ordered Ga$_{0.75}$Al$_{0.25}$N in Pm, missing Al atom (VAl), in the growth environment that most promotes this defect / r2SCAN with HSE06 band edges / formation energy at the VBM for charge state +1: 6.92 eV / formation energy at the VBM for charge state -2: 10.80 eV / formation energy at the VBM for charge state -3: 13.42 eV